{"compound": "SnGeSb4Se8", "space_group": "Cm", "system": "sheet, 1 layer", "method": "PBE+D3(BJ)", "remark": "doubtful", "IP [eV]": 4.80}